First-principles data

## orthorhombic intermetallic LuAu3 (#59), (100) surface plane, 7.4-Å-thick slab
HISS+SOC results
calculated band-gap energy: 0.00 eV